DFT results

Q: What does DFT (r2SCAN) give for YPd2Ge2 (I4/mmm)?
A: The EFG V_zz (Y) is -0.53 ×10²¹ V/m², the quadrupole asymmetry parameter for yttrium is 0.00, the EFG V_zz (Ge) is 4.43 ×10²¹ V/m², the quadrupole asymmetry parameter for germanium is 0.00, the Ge quadrupolar coupling constant C_Q (absolute value) is 21.0 MHz and the highest nuclear quadrupole resonance frequency of germanium is 3.50 MHz.

Q: What does r2SCAN+rVV10 give for Rb2AgInCl6 (No. 148)?
A: The EFG V_zz (In) is 0.55 ×10²¹ V/m², the quadrupole asymmetry parameter for indium is 0.00, the In quadrupolar coupling constant C_Q (absolute value) is 10.2 MHz, the highest nuclear quadrupole resonance frequency of indium is 1.70 MHz, the EFG V_zz (Cl) is 13.4 ×10²¹ V/m² and the quadrupole asymmetry parameter for chlorine is 0.01.

Task: estimate the r2SCAN+rVV10 result for C6H8CdCl2N2 (No. 11).
Answer: EFG V_zz (N) -6.59 ×10²¹ V/m², quadrupole asymmetry parameter for nitrogen 0.36, N quadrupolar coupling constant C_Q (absolute value) 3.26 MHz, highest nuclear quadrupole resonance frequency of nitrogen 2.74 MHz, EFG V_zz (Cd) -4.99 ×10²¹ V/m² and quadrupole asymmetry parameter for cadmium 0.93

Q: What does DFT (r2SCAN) give for Ba4AmO5 (No. 79)?
A: The EFG V_zz (Ba) is -5.89 ×10²¹ V/m², the quadrupole asymmetry parameter for barium is 0.75, the Ba quadrupolar coupling constant C_Q (absolute value) is 33.6 MHz and the highest nuclear quadrupole resonance frequency of barium is 18.3 MHz.

Task: estimate the DFT (r2SCAN) result for Cs2CeF6 (No. 164).
Answer: EFG V_zz (F) 2.14 ×10²¹ V/m² and quadrupole asymmetry parameter for fluorine 0.20

Task: estimate the r2SCAN+U result for CsFeIrO6 (No. 149).
Answer: EFG V_zz (O) 9.12 ×10²¹ V/m², quadrupole asymmetry parameter for oxygen 0.53, O quadrupolar coupling constant C_Q (absolute value) 5.65 MHz and highest nuclear quadrupole resonance frequency of oxygen 1.62 MHz

Q: What does r2SCAN+rVV10 give for Na2Cu2UTe4 (No. 12)?
A: The EFG V_zz (Na) is 0.37 ×10²¹ V/m², the quadrupole asymmetry parameter for sodium is 0.56, the Na quadrupolar coupling constant C_Q (absolute value) is 0.921 MHz, the highest nuclear quadrupole resonance frequency of sodium is 0.484 MHz, the EFG V_zz (Cu) is 1.49 ×10²¹ V/m² and the quadrupole asymmetry parameter for copper is 0.86.

Q: What does DFT (r2SCAN) give for Y2ZrIr4Ga3 (No. 115)?
A: The EFG V_zz (Y) is 0.91 ×10²¹ V/m², the quadrupole asymmetry parameter for yttrium is 0.29, the EFG V_zz (Zr) is 2.86 ×10²¹ V/m², the quadrupole asymmetry parameter for zirconium is 0.00, the Zr quadrupolar coupling constant C_Q (absolute value) is 12.2 MHz and the highest nuclear quadrupole resonance frequency of zirconium is 3.65 MHz.